Computed values

crystal  symmetry  case  theory  result
Ca2FeIr3Si4 (calcium iron iridium silicide)  P-4m2  193Ir nuclear gamma resonance (NGR) spectrum  r²SCAN  mean isomer shift against Ir metal 1.23 mm/s
Hg2Mo5O16 (mercury molybdenum oxide)  P2/c  -  r²SCAN  nearest neighbours (Mo–O) 1.69 Å; nearest neighbours (Hg–O) 2.29 Å
LiMnP  P4/nmm  -  r²SCAN  energy of formation -0.76 eV per atom
intermetallic Zr6TiIn5  P2/m  -  r²SCAN  nearest neighbours (Zr–In) 3.06 Å; nearest neighbours (Zr–Ti) 3.08 Å